PBEsol predicts that tetragonal Be₂SrAs₂ (I4/mmm) has a ΔHf of -0.6 eV per atom.
r²SCAN predicts that orthorhombic ordered CrSn₁.₅Ge₀.₅ (Amm2) has a ΔHf of 0.5 eV per atom.
HSE06 gives tetragonal NiPt₂Ta (I4/mmm) (remark: doubtful: it includes the strain energy of another functional's geometry) a ΔHf of -0.8 eV per atom.
PBEsol predicts that trigonal Hf₃FeMn₂Sb₆ (P3̄1m) has a ΔHf of -0.2 eV per atom.
vdW-DF-cx predicts that monoclinic AlPtF₆ (C2/m) has a ΔHf of -2.4 eV per atom.
AM05 predicts that tetragonal Zn₂Ni₂La₄BC (I4/mmm) has a ΔHf of -0.2 eV per atom.
HSE06 predicts that monoclinic ordered TiSi₀.₇₅Ge₀.₂₅ (C2/m) (remark: doubtful: it includes the strain energy of another functional's geometry) has a ΔHf of -0.6 eV per atom.
optB86b-vdW predicts that orthorhombic TiCsKRbOF₅ (Imm2) (remark: doubtful: it includes the strain energy of another functional's geometry) has a ΔHf of -3.1 eV per atom.
SevenNet-l3i5 (machine-learned potential) predicts that Cd4STeSe2 (Pc) has a ΔHf of -0.6 eV per atom.
rVV10 predicts that rhombohedral As₂Sb₂S₃ (R3̄m) has a ΔHf of -0.1 eV per atom.
r²SCAN predicts that Hf3ZrCN3 (I4mm) has a ΔHf of -1.8 eV per atom.
PBEsol predicts that tetragonal InK₂F₅ (P4/mmm) has a ΔHf of -2.6 eV per atom.
r²SCAN gives rhombohedral ZnAl₂GeO₆ (R3) a ΔHf of -2.5 eV per atom.
PBEsol gives orthorhombic MoW₂ZrSi₈ (Pmmm) a ΔHf of -0.5 eV per atom.
WC gives Ca2MgSbBi (Cmc21) a ΔHf of -0.9 eV per atom.
optB88-vdW predicts that hexagonal Ir₃LuB₂ (P6/mmm) has a ΔHf of -0.6 eV per atom.
PET-OMAD-S (machine-learned potential) gives ScRhAu4 (C2/m) a ΔHf of -0.4 eV per atom.
PBEsol predicts that monoclinic Sr₆Te₅Se (C2/m) has a ΔHf of -1.8 eV per atom.
LDA gives In2As (P63/mmc) (remark: doubtful: it includes the strain energy of another functional's geometry) a ΔHf of 0.0 eV per atom.
PBEsol predicts that trigonal Al₂Zn₂MgLa (P3̄m1) has a ΔHf of -0.3 eV per atom.
PBEsol predicts that tetragonal Al₂ZnAu₃ (P4/mmm) has a ΔHf of -0.3 eV per atom.
LAK gives W2Sn2SSe7 (P3m1) (remark: doubtful: it includes the strain energy of another functional's geometry) a ΔHf of -0.2 eV per atom.
PBEsol gives ScPdSi (Pnma) a ΔHf of -1.0 eV per atom.
LDA predicts that trigonal W₂TaHf₂N₅ (P3m1) has a ΔHf of -1.3 eV per atom.